{"formula": "CuAl2", "sg": "I4/mcm", "case": "Ru-C pair (Ru on Cu's site and interstitial C), θ phase structure, 96-site supercell, 5.74 Å apart, sharing no host neighbours, C beside 4 Al", "xc": "r2SCAN", "shortest carbon-aluminum distance [Å]": 1.95}